DFT results

orthorhombic Pb2CdSe2Te(010) surface (space group Immm), slab thickness = 12.1 Å; HSE (remark: doubtful: this k-mesh is coarse for a metal); valence band maximum below the vacuum level: 4.59 eV
tetragonal MnCo4Al5(110) surface (space group P4/mmm), slab thickness = 8.0 Å; r²SCAN; mean nearest-neighbour distance: 2.435 Å; extent of the slab's atomic coordinates along the surface normal: 6.270 Å; shortest interatomic distance: 2.390 Å
BaYZn2Ge2, (11-20) film, about 8 Å thick (on the ordered crystal's own axes), with Cd for the outermost Zn; HSE; DOS near EF (about ±0.2 eV): 0.647 states/eV per atom
HfZrSe4 (space group Pc); LAK (remark: doubtful); electron effective mass: 1.36 mₑ
orthorhombic RuNi5Al6(010) surface (space group Cmmm), slab thickness = 6.1 Å; LDA (remark: doubtful: it includes the strain energy of another functional's geometry); surface energy γ: 2.15 J/m^2
orthorhombic Mg6Sn5Bi (space group Immm); PET-OMat-S (machine-learned potential); softest optical mode frequency at q = 0 (negative if unstable): 31.62 cm^-1
monoclinic YLuBiSbO8 (space group C2); LDA (remark: doubtful: it includes the strain energy of another functional's geometry); heat of formation: -2.54 eV per atom
trigonal In2AlN3 (space group P3m1), neutral N-site vacancy (V(N)) (site 4 of 6), 36-atom simulation cell, with respect to the elemental phases; r²SCAN; formation enthalpy: 2.53 eV
orthorhombic ScZr2Bi(110) surface (space group Cmcm), slab thickness = 8.3 Å; GGA-PBEsol; surface energy γ: 1.70 J/m^2
monoclinic RuAsTe(001) surface (space group P21/c), slab thickness = 5.9 Å; r²SCAN (remark: doubtful); workfunction: 4.92 eV
trigonal Ru3RhPt2(11-20) surface (space group P3m1), slab thickness = 8.1 Å; HSE03 (remark: doubtful: it includes the strain energy of another functional's geometry); surface energy γ: 2.93 J/m^2
monoclinic Ge2Sb2SeTe4(010) surface (space group Cm), slab thickness = 11.8 Å; HSE; E_vac − E_CBM: 3.81 eV
Ti2GaN MAX phase; r2SCAN+D3(BJ); DOS near EF (about ±0.4 eV): 0.406 states/eV per atom
monoclinic Mg3ZnCd2Se3Te3 (space group Cm); LDA+U (remark: doubtful: it includes the strain energy of another functional's geometry); ΔH_mix relative to MgCdSeTe (R3m) and MgZnSeTe (R3m): -1.665 meV atom⁻¹
tetragonal SrRhGa(100) surface (space group P4/nmm), slab thickness = 13.1 Å; optB88-vdW (remark: doubtful); workfunction: 2.58 eV
tetragonal NaMgSb(100) surface (space group P4/nmm), slab thickness = 11.5 Å; r²SCAN; mean nearest-neighbour distance: 2.923 Å; extent of the slab's atomic coordinates along the surface normal: 9.394 Å; shortest interatomic distance: 2.716 Å
orthorhombic YSc2In3N6 (space group Pmmm), As at the N position (As(N)) (next to 4 In and 2 Sc), 1 of 24 replaced; HSE; theoretical widest band gap in the vicinity of the Fermi level: 0.663 eV; theoretical energy separation between the highest filled and lowest empty states: 0.663 eV
cubic Al2Ge2O7 (space group Fd-3m); TM; electron effective mass: 0.27 mₑ
trigonal Rb2LiIrH6(11-20) surface (space group P-3m1), slab thickness = 5.9 Å; HSE; E_vac − E_CBM: 1.27 eV
triclinic InGa6AsSb6 (space group P1); PBEsol+D3(BJ); theoretical energy separation between the highest filled and lowest empty states: 0.000 eV
monoclinic Sn3GeSi2 (space group Cm); GGA-PBEsol; DOS near EF (about ±0.2 eV): 0.067 states/eV per atom; isotropic shear modulus μ (Hill approximation): 34.51 GPa; modulus of elasticity (Hill average): 86.27 GPa; Poisson's ratio νH in the Hill approximation: 0.250; calculated Vickers hardness (empirical relation): 5.211 GPa; isotropic aggregate VP: 4.584 km s⁻¹
SnSb2Te4 (space group R-3m), Y substituting for Sb, 1 in 8; GGA-PBEsol (remark: doubtful: it includes the strain energy of another functional's geometry); substitution energy E_sub: -3.09 eV
hexagonal rubidium nickel tribromide (RbNiBr3) (space group P63/mmc), (11-20) surface, slab thickness = 7.2 Å; HSE (remark: not the ground state); largest local spin magnetic moment μ_spin: 1.648 Bohr magnetons
AuCu I, Ge at the Au position (Ge(Au)), 1 of 16 replaced; r²SCAN; DOS near EF (about ±0.4 eV): 0.283 states/eV per atom
tetragonal Ti2SiAsTe2 (space group P-4m2), free-standing 2D crystal, thickness of 2 layers; r2SCAN+D3(BJ) (remark: doubtful); cleaving energy: 0.50 J/m^2
tetragonal GaSn2Sb (space group I-42d); vdW-DF-cx; DOS near EF (about ±0.2 eV): 0.054 states/eV per atom
tetragonal TiV(001) surface (space group P4/nmm), slab thickness = 6.4 Å; MACE-MPA-0 (machine-learned potential); surface energy γ: 1.46 J/m^2
Pd2Au3In2, film with its surfaces parallel to the (100) planes, film thickness ~9 Å, plane indexed on the ordered lattice; GGA-PBEsol; workfunction: 4.68 eV
tetragonal BeHg3S4 (space group I-42m); GGA-PBEsol; cell volume per atom: 21.9 Å³ per atom
Cd2ZnSeTe2 (space group Cmc21), (100) surface, 13.2 Å film; LDA; valence band maximum below the vacuum level: 5.52 eV
rhombohedral CaLa3In8 (space group R3m); mBEEF (remark: doubtful: it includes the strain energy of another functional's geometry); heat of formation: -0.57 eV per atom
triclinic TaNb5AsP5 (space group P1); HSE; theoretical energy separation between the highest filled and lowest empty states: 0.000 eV